DFT results

Task: estimate the rev-vdW-DF2 result for Zn5CdSTe2Se3 (space group Cm, monoclinic).
Answer: ΔE_mix vs. Cm CdZn5SSe5 and Cm CdZn5STe5 10.21 meV atom⁻¹

Task: estimate the PBEsol result for WMo3O12 (space group Cm, monoclinic) (remark: without LO-TO splitting).
Answer: maximum zone-center phonon frequency (no LO-TO splitting) 1008 cm^-1

Task: estimate the rVV10 result for Ta2Se (space group P4/nmm, tetragonal) (+2.4% uniaxial strain along [100]) (remark: without LO-TO splitting).
Answer: maximum zone-center phonon frequency (no LO-TO splitting) 206 cm^-1

Task: estimate the HSE06 result for Zn3Pb2STe4 (space group R3m, rhombohedral).
Answer: calculated direct gap Eg,dir 1.005 eV and hole effective mass (harmonic mean over directions) 0.337 m_0

Q: What does r²SCAN give for ZnNiRuY2 (space group Imm2, orthorhombic)?
A: The atomic volume is 19 Å3/atom.

Q: What does mBEEF give for Cd6SSe5 (space group P3m1, trigonal)?
A: The calculated direct gap Eg,dir is 1.330 eV.

Q: What does LDA give for YCu4Ga2 (space group I4/mmm) (on the lattice of YCu4Al2)?
A: The calculated bandgap energy is 0.0 eV.

Task: estimate the r²SCAN result for InKSTe (space group Cc, monoclinic).
Answer: calculated direct gap Eg,dir 2.073 eV

Q: What does AM05 give for Zn3MgCa2 (space group R-3m, rhombohedral)?
A: The density of states N(E) averaged over approximately EF ± 0.2 eV is 0.574 states/eV per atom.

Task: estimate the HSE06 result for Ga4Se3S2 (space group C2/m, monoclinic).
Answer: atomic volume 20 Å3/atom

Q: What does PBEsol give for Al2InRe (space group I4/mmm, tetragonal)?
A: The bulk modulus K is 149 GPa.

Q: What does HSE06 give for InSn2N (space group R3m, rhombohedral) (remark: without LO-TO splitting)?
A: The maximum zone-center phonon frequency (no LO-TO splitting) is 375 cm^-1.

Q: What does r²SCAN give for AlTa2C MAX phase?
A: The resistivity ρ at 300 K is 14 μΩ cm.
Experiment gives AlTa2C (P63/mmc) a resistivity of 23 μΩ cm (273 K).

Q: What does LDA give for Al3In2N4Sb (space group R3m, rhombohedral)?
A: The atomic volume is 15 Å3/atom.

Task: estimate the PBEsol result for BaSi3In (space group Fmm2, orthorhombic).
Answer: density of states N(E) averaged over approximately EF ± 0.4 eV 0.351 states/eV per atom

Task: estimate the PET-OMat-S (machine-learned potential) result for Zn2BC2 (space group I4/mmm, tetragonal).
Answer: GH 34.38 GPa, aggregate Young's modulus Y (VRH) 94.70 GPa, elastic modulus C11 168.8 GPa, elastic modulus C12 116.2 GPa, elastic modulus C13 65.81 GPa and elastic modulus C33 348.2 GPa

Q: What does r2SCAN+D3(BJ) give for TaAgAl (space group Imma)?
A: The atomic volume is 16 Å3/atom.

Task: estimate the PET-OMat-S (machine-learned potential) result for GaAuTe2 (space group I-42d, tetragonal).
Answer: elastic modulus C44 26.16 GPa, Poisson's ratio from the Hill-averaged bulk and shear moduli 0.302, isotropic aggregate VP 3.163 km/s, shear sound speed (polycrystalline) 1.684 km/s and ΘD (elastic) 177.9 K

Q: What does HSE06 give for KYIn2I3Cl3 (space group P1)?
A: The calculated bandgap energy is 3.9 eV.

Task: estimate the r²SCAN result for PtCaSiGe2 (space group I4mm, tetragonal) (+2.4% biaxial strain in the (110) plane, other dimensions held).
Answer: calculated bandgap energy 0.0 eV

Task: estimate the r²SCAN result for NiCu5Pt2 (space group I4/mmm, tetragonal) (+2% biaxial strain in the (100) plane, other dimensions held).
Answer: lowest zone-center optical phonon frequency (negative if imaginary) 59.23 cm^-1

Q: What does rVV10 give for YSeCl (space group Pmmn, orthorhombic)?
A: The Γ-point frequency of the computational cell's topmost phonon branch is 251.7 cm^-1.

Task: estimate the LDA result for Zn2CdCs2O4 (space group C2/m, monoclinic).
Answer: atomic volume 17 Å3/atom

Q: What does HSE03 give for SnNi8 (space group I4/mmm, tetragonal) (-1.5% biaxial strain in the (001) plane)?
A: The density of states N(E) averaged over approximately EF ± 0.2 eV is 0.354 states/eV per atom, the DOS spin polarization near EF is -22.52 % and the maximum local spin moment is 0.830 Bohr magnetons.